Calculated properties

Au₄In₄SnSb₃ (Amm2) | GGA-PBEsol (remark: doubtful) | mixing enthalpy with respect to Amm2 AuInSn and Amm2 AuInSb 2.145 meV/atom